Computed values

Q: What does r2SCAN give for CaLa2CoBi (space group Imma) (+0.5% biaxial strain in the (001) plane)?
A: The distance from bismuth to the furthest atom in its first coordination sphere is 3.794 Å and the strain perpendicular to the (001) plane is -0.307 %.

Q: What does r2SCAN give for orthorhombic Ti2BiSb3 (space group Fmm2, No. 42)?
A: The distance from bismuth to the furthest atom in its first coordination sphere is 2.974 Å.

Q: What does r2SCAN give for orthorhombic La3LuBiSb3 (space group Amm2, No. 38) ((001) biaxial strain, ε = -0.75%)?
A: The distance from bismuth to the furthest atom in its first coordination sphere is 3.332 Å and the strain perpendicular to the (001) plane is 0.536 %.

Task: estimate the r2SCAN result for monoclinic ordered Ba2Sn0.5Ge0.5Bi2 (space group Cm, No. 8) ((010) biaxial strain, ε = +2.4%).
Answer: distance from bismuth to the furthest atom in its first coordination sphere 2.989 Å and strain perpendicular to the (010) plane -1.746 %

Q: What does r2SCAN give for orthorhombic Ba5Bi4 (space group Cmce, No. 64) (under 2 GPa)?
A: The distance from bismuth to the furthest atom in its first coordination sphere is 3.551 Å and the change in cell volume is -6.189 %.

Q: What does PBEsol give for Bi-IV (-1% [010] uniaxial strain)?
A: The distance from bismuth to the furthest atom in its first coordination sphere is 3.719 Å and the mean transverse strain ε_trans is 0.364 %.

Q: What does r2SCAN give for AgZnBi (space group C2/m) (+2.4% biaxial strain in the (010) plane)?
A: The distance from bismuth to the furthest atom in its first coordination sphere is 4.024 Å and the strain perpendicular to the (010) plane is -1.749 %.

Task: estimate the PBEsol result for orthorhombic Ba2BiTaO6 (space group Pmm2, No. 25).
Answer: distance from bismuth to the furthest atom in its first coordination sphere 2.406 Å

Task: estimate the PBEsol result for Ca2Sn4BiSb3 (space group Pm) (at 8 GPa).
Answer: distance from bismuth to the furthest atom in its first coordination sphere 3.491 Å and change in cell volume -11.84 %

Q: What does r2SCAN give for orthorhombic Bi2S3 (space group Pccn, No. 56) ((001) biaxial strain, ε = +0.8%)?
A: The distance from bismuth to the furthest atom in its first coordination sphere is 3.581 Å and the strain perpendicular to the (001) plane is -0.089 %.

Task: estimate the r2SCAN result for orthorhombic Sc8BiSbTe6 (space group Fmm2, No. 42).
Answer: distance from bismuth to the furthest atom in its first coordination sphere 2.978 Å

Q: What does r2SCAN give for Ag2InBi3 (space group Amm2) (+0.5% biaxial strain in the (001) plane)?
A: The distance from bismuth to the furthest atom in its first coordination sphere is 3.586 Å.